crystal	space group	theory	result
SrMg4Au2	P42/mnm	r²SCAN	ħω_p (intraband, unscreened) 4.68 eV; smallest principal value of unscreened ħω_p 4.17 eV; ħω of the lowest plasmon 9.41 eV; localised surface plasmon Q factor (−ε<sub>1</sub>/ε<sub>2</sub>) for 633 nm light 1.1; solar absorptivity of the opaque material 25 %; VLT (10 nm film) 27 %
cubic MgPtAuIn	F-43m, No. 216	r²SCAN	ħω_p (intraband, unscreened) 8.00 eV; ħω of the lowest plasmon 11.40 eV; localised surface plasmon Q factor (−ε<sub>1</sub>/ε<sub>2</sub>) for 633 nm light 0.36; solar absorptivity of the opaque material 24 %; VLT (10 nm film) 21 %; interband ε<sub>2</sub> averaged over 800–2500 nm 22
monoclinic Ta<sub>2</sub>Nb<sub>3</sub>C<sub>4</sub>	C2/m, No. 12	r²SCAN	ħω_p (intraband, unscreened) 3.91 eV; smallest principal value of unscreened ħω_p 3.38 eV; ħω of the lowest plasmon 23.23 eV; solar absorptivity of the opaque material 42 %; VLT (10 nm film) 22 %; bandwidth of hyperbolic dispersion 0.00 eV
monoclinic Ba<sub>2</sub>Pd<sub>6</sub>AlSn	C2/m, No. 12	r²SCAN	ħω_p (intraband, unscreened) 3.09 eV; smallest principal value of unscreened ħω_p 2.59 eV; solar absorptivity of the opaque material 47 %; VLT (10 nm film) 25 %; bandwidth of hyperbolic dispersion 0.00 eV; interband ε<sub>2</sub> averaged over 800–2500 nm 23
orthorhombic ordered ScIn<sub>1.5</sub>Ga<sub>1.5</sub>	Pmmm, No. 47	r²SCAN	ħω_p (intraband, unscreened) 5.96 eV; smallest principal value of unscreened ħω_p 5.71 eV; ħω of the lowest plasmon 13.19 eV; localised surface plasmon Q factor (−ε<sub>1</sub>/ε<sub>2</sub>) for 633 nm light 0.48; solar absorptivity of the opaque material 31 %; VLT (10 nm film) 15 %
tetragonal Co<sub>2</sub>AlGe	P4/mmm, No. 123	r²SCAN	ħω_p (intraband, unscreened) 5.64 eV; smallest principal value of unscreened ħω_p 5.16 eV; ħω of the lowest plasmon 20.64 eV; solar absorptivity of the opaque material 49 %; VLT (10 nm film) 32 %; bandwidth of hyperbolic dispersion 0.00 eV
rhombohedral Sc<sub>4</sub>Pt<sub>3</sub>Ga	R-3m, No. 166	r²SCAN	ħω_p (intraband, unscreened) 4.56 eV; smallest principal value of unscreened ħω_p 3.75 eV; ħω of the lowest plasmon 13.03 eV; localised surface plasmon Q factor (−ε<sub>1</sub>/ε<sub>2</sub>) for 633 nm light 0.49; solar absorptivity of the opaque material 40 %; VLT (10 nm film) 50 %
orthorhombic Rh<sub>6</sub>Zn<sub>5</sub>As	Immm, No. 71	r²SCAN	ħω_p (intraband, unscreened) 5.20 eV; smallest principal value of unscreened ħω_p 4.97 eV; ħω of the lowest plasmon 19.09 eV; solar absorptivity of the opaque material 43 %; VLT (10 nm film) 23 %; bandwidth of hyperbolic dispersion 0.00 eV
orthorhombic Pd<sub>5</sub>In<sub>2</sub>Al	Pbam, No. 55	r²SCAN	ħω_p (intraband, unscreened) 4.07 eV; smallest principal value of unscreened ħω_p 3.77 eV; localised surface plasmon Q factor (−ε<sub>1</sub>/ε<sub>2</sub>) for 633 nm light 0.72; solar absorptivity of the opaque material 33 %; VLT (10 nm film) 35 %; bandwidth of hyperbolic dispersion 0.00 eV
monoclinic La<sub>3</sub>Y<sub>2</sub>Rh<sub>2</sub>	C2/m, No. 12	r²SCAN	ħω_p (intraband, unscreened) 2.86 eV; smallest principal value of unscreened ħω_p 2.32 eV; ħω of the lowest plasmon 11.21 eV; localised surface plasmon Q factor (−ε<sub>1</sub>/ε<sub>2</sub>) for 633 nm light 0.17; solar absorptivity of the opaque material 41 %; VLT (10 nm film) 29 %
YNi3Cu2	P6/mmm	r²SCAN	ħω_p (intraband, unscreened) 3.95 eV; smallest principal value of unscreened ħω_p 3.54 eV; ħω of the lowest plasmon 8.29 eV; localised surface plasmon Q factor (−ε<sub>1</sub>/ε<sub>2</sub>) for 633 nm light 0.54; solar absorptivity of the opaque material 35 %; VLT (10 nm film) 27 %
Pd2MnIn	Fm-3m	r²SCAN	ħω_p (intraband, unscreened) 7.33 eV; ħω of the lowest plasmon 11.99 eV; localised surface plasmon Q factor (−ε<sub>1</sub>/ε<sub>2</sub>) for 633 nm light 0.67; solar absorptivity of the opaque material 33 %; VLT (10 nm film) 47 %; interband ε<sub>2</sub> averaged over 800–2500 nm 6.0
triclinic ordered BaMg<sub>0.5</sub>Zn<sub>2.5</sub>	P1, No. 1	r²SCAN	ħω_p (intraband, unscreened) 3.28 eV; smallest principal value of unscreened ħω_p 2.58 eV; ħω of the lowest plasmon 9.71 eV; localised surface plasmon Q factor (−ε<sub>1</sub>/ε<sub>2</sub>) for 633 nm light 0.41; solar absorptivity of the opaque material 37 %; VLT (10 nm film) 28 %
Sc2MgIr4In	P4/mmm	r²SCAN	ħω_p (intraband, unscreened) 5.31 eV; ħω of the lowest plasmon 13.24 eV; localised surface plasmon Q factor (−ε<sub>1</sub>/ε<sub>2</sub>) for 633 nm light 0.49; solar absorptivity of the opaque material 41 %; VLT (10 nm film) 33 %; bandwidth of hyperbolic dispersion 0.00 eV
orthorhombic CaPd<sub>3</sub>As	Imma, No. 74	r²SCAN	ħω_p (intraband, unscreened) 3.68 eV; smallest principal value of unscreened ħω_p 3.58 eV; localised surface plasmon Q factor (−ε<sub>1</sub>/ε<sub>2</sub>) for 633 nm light 0.21; solar absorptivity of the opaque material 44 %; VLT (10 nm film) 27 %; bandwidth of hyperbolic dispersion 0.00 eV
tetragonal ScNi<sub>2</sub>As<sub>2</sub>	P4/nmm, No. 129	r²SCAN	ħω_p (intraband, unscreened) 3.05 eV; smallest principal value of unscreened ħω_p 2.31 eV; ħω of the lowest plasmon 18.92 eV; localised surface plasmon Q factor (−ε<sub>1</sub>/ε<sub>2</sub>) for 633 nm light 0.21; solar absorptivity of the opaque material 44 %; VLT (10 nm film) 27 %